Simulation summary

| Compound | System | Method | Remark | log10 of the equilibrium fractional coverage of the molecular (non-dissociated) precursor state at 250 °C, ignoring its reactions |
|---|---|---|---|---|
| amorphous SiO2 with 4.1 OH per nm² | bis(ethylcyclopentadienyl)ruthenium adsorbed on a full inhibitor layer of (dimethylamino)trimethylsilane (bound by SiMe3(NMe2) + H* → SiC3H9* + C2H7N; 2.8 per nm²), 1.45 nm² cell, gas at 10 Pa | transition-state theory on HSE06-D3(BJ)//r2SCAN+rVV10 | not checked against measurements; one patch of a glass that a learned potential made; the slab has a lower form; with estimated vibrations | -8.5 |